SiO$_2$ on (110)-oriented Si$_{0.75}$Ge$_{0.25}$ strained to match the silicon lattice, O atom (bonded to 1 B at 1.36 Å and 1 Si at 1.63 Å with an angle of 141°; bonded to the added B; 1.7 Å into the amorphous SiO2 from the interface) at a Si dangling bond (backed by two O and one Si) with B in place of the Si (charge 0; 1.1 Å into the amorphous SiO2 from the interface) in a stack; HSE06 (remark: one small model of the interface); IAO-derived net atomic charge q(O) in the ground state: -0.67 e
OH-terminated m-ZrO$_2$($\bar{1}$11) (4.5 bridging OH nm⁻²), surface O atom (bonded to H and 3 Zr; donating an H bond to Cl; 0.7 Å below the adsorbate-free surface's top heavy atom) beside intact adsorbed TaCl5, coverage 0.75 per nm²; PBEsol ΔSCF on r2SCAN+rVV10 geometries (remark: its lab check passed, but had no case like this; a bond of the surface opens); O 1s core ionization energy (relative to the vacuum level of the surface with no adsorbate, calibrated using one experimental peak): 536.62 eV; oxygen 1s core-electron binding energy shift (ΔCEBE) from the same level in the substrate: 1.79 eV
gallium zinc oxide (amorphous, 1 Ga per 5 Zn), H atom (neighbours Ga at 1.64 Å (which has 3 O), Ga at 1.73 Å (3 O); nearest O at 2.31 and 2.55 Å) at an O vacancy holding one H (charge 0; as H on metal; the missing O was bonded to 2 Ga and 1 Zn; nearest metals Ga at 1.9 Å, Ga at 2.1 Å, Zn at 2.5 Å, Zn at 2.8 Å and Zn at 2.8 Å); HSE06 on r2SCAN geometries (remark: not checked against measurements; a learned potential made the glass; it may ionize in a larger cell; this form is never the stable one in HSE06); isotropic ¹H HFCC: 4.3 MHz; smallest-magnitude principal value of the ¹H hyperfine tensor: 3.2 MHz; middle eigenvalue of the ¹H hyperfine matrix (ordered by magnitude): 3.5 MHz; largest-magnitude principal value of the ¹H hyperfine tensor: 6.3 MHz
CCHC(O)O on Pt(111); optB88-vdW//rev-vdW-DF2 (remark: the same calculation in rev-vdW-DF2 missed its lab check); formation energy referenced to gas-phase CH$_4$, H$_2$O and H$_2$: 4.51 eV
In on Ti's site in amorphous Ru50Ti50, mean over sites; r²SCAN (remark: a learned potential made the glass); Bader effective charge of In, positive for electron loss: 0.05 e; Bader atomic volume of In: 17.0 Å^3; In magnetic moment: 0 μ_B; shortest interatomic distance from In: 2.66 Å
Ti(CH$_2$) adsorbed on the Si/Ti-terminated Ti$_5$Si$_3$(0001) surface; optB88-vdW//rev-vdW-DF2 (remark: the same calculation in rev-vdW-DF2 missed its lab check; the program warned about an electronic state); formation energy relative to Ti(s), CH$_4$(g) and H$_2$(g): 0.32 eV
beta-gallia (space group C2/m, monoclinic), interstitial P atom, charge +5; r2SCAN + T-matrix (remark: not checked against measurements; the defect's scattering is probably a little low; a charged defect's resonance can depend on the cell's size; rough, as a distortion around the defect is nearly unstable); lowest phonon scattering resonance frequency (sharp or broad) from phase-shift analysis: 0.72 THz
pristine copper (110) substrate, C atom (in C2H6Al; bonded to 3 H and Al) of the adsorbed product of the step AlMe3 → AlMe2* + Me*, coverage 0.93 per nm²; PBEsol ΔSCF on r2SCAN+rVV10 geometries (remark: its lab check passed, but had no case like this; the product may have lower forms); C 1s core-level binding energy relative to E$_F$ (calibrated against one experimental peak): 283.43 eV